In-substituted 4H-SiC (P63mc, 2.78% of C atoms replaced, dopant density 1.3×10²¹ cm⁻³), uncharged dopants in a regular array, each on a hexagonal site next to 4 silicon atoms, r2SCAN lattice as before doping, 3m symmetry at the dopant, SOC ignored by TASK on r²SCAN geometries (remark: not checked against measurements; another form is close in energy, and other methods may prefer it) => calculated mean energy of the lowest majority-spin impurity band in the gap (above the valence band edge) 1.19 eV, calculated bottom of the lowest majority-spin impurity band in the gap (above the valence band edge) 0.98 eV, calculated top of the lowest majority-spin impurity band in the gap (above the valence band edge) 1.28 eV, occupation of the lowest in-gap majority-spin impurity band 100 %, share on In of the lowest majority-spin impurity band in the gap 33 %, share on In's neighbors of the lowest majority-spin impurity band in the gap 27 %